Simulation summary

Formula & Space group & System & Theory & Calculated minimum direct energy gap [eV] \\
\hline
BaHF & F$\bar{4}$3m & on the lattice of SrHF & PBE0 & 5.716 \\